{"formula": "Ca2IrH4", "sg": "I4/mmm", "xc": "r²SCAN", "300 K resistivity of 8-nm-wide square nanowires calculated with the r²SCAN functional [μΩ-cm]": 62.5}